{"formula": "rhombohedral SbBN₂", "sg": "R3m", "xc": "optB88-vdW", "remark": "doubtful: it includes the strain energy of another functional's geometry", "ΔE_f [eV atom⁻¹]": 0.19}
{"formula": "tetragonal Sr₂SO", "sg": "P4/mmm", "xc": "DFT-PBEsol", "ΔE_f [eV atom⁻¹]": -2.27}
{"formula": "hexagonal Co₃HfB₂", "sg": "P6/mmm", "xc": "DFT-PBE", "ΔE_f [eV atom⁻¹]": -0.59}
{"formula": "hexagonal Pt₈Ge₃Si", "sg": "P6̄m2", "xc": "DFT (LDA)", "remark": "doubtful: it includes the strain energy of another functional's geometry", "ΔE_f [eV atom⁻¹]": -0.29}
{"formula": "PbSi7C8", "sg": "Pm", "xc": "TPSS", "remark": "doubtful: it includes the strain energy of another functional's geometry", "ΔE_f [eV atom⁻¹]": -0.03}
{"formula": "orthorhombic Mn₂Mg₂CaO₇", "sg": "Cmc2₁", "xc": "PBE+U", "ΔE_f [eV atom⁻¹]": -2.52}
{"formula": "Ga5P2As3", "sg": "Imm2", "xc": "DFT (LDA)", "remark": "doubtful: it includes the strain energy of another functional's geometry", "ΔE_f [eV atom⁻¹]": -0.34}
{"formula": "rhombohedral GeSi₃O₈", "sg": "R3m", "xc": "vdW-DF-C09", "remark": "doubtful: it includes the strain energy of another functional's geometry", "ΔE_f [eV atom⁻¹]": -2.27}
{"formula": "rhombohedral AgSbS₂", "sg": "R3̄m", "xc": "PBE+D3(BJ)", "ΔE_f [eV atom⁻¹]": -0.26, "measured": "AgSbS2 (phase not stated): formation enthalpy = -103 kJ/mol (298 K, EMF)"}
{"formula": "rhombohedral K₂Rb₂PCl", "sg": "R3̄m", "xc": "PET-OMat-S (machine-learned potential)", "ΔE_f [eV atom⁻¹]": -0.75}
{"formula": "CuPtCrF6", "sg": "P-31c", "xc": "PBE+U", "ΔE_f [eV atom⁻¹]": -1.90}
{"formula": "cubic Mn₂PtPd", "sg": "F4̄3m", "xc": "AM05", "remark": "not the ground state; doubtful: it includes the strain energy of another functional's geometry", "ΔE_f [eV atom⁻¹]": 0.06}
{"formula": "cubic Al₂PdLi", "sg": "Fm3̄m", "xc": "PET-OMat-S (machine-learned potential)", "ΔE_f [eV atom⁻¹]": -0.65}
{"formula": "Si9C", "sg": "Cm", "xc": "PET-OMAD-S (machine-learned potential)", "ΔE_f [eV atom⁻¹]": 0.09}
{"formula": "InGaS2", "sg": "P63mc", "xc": "r²SCAN+rVV10", "remark": "doubtful: it includes the strain energy of another functional's geometry", "ΔE_f [eV atom⁻¹]": -0.74}
{"formula": "trigonal Zn₂PbS₂Se", "sg": "P3m1", "xc": "SevenNet-0 (machine-learned potential)", "ΔE_f [eV atom⁻¹]": -0.63}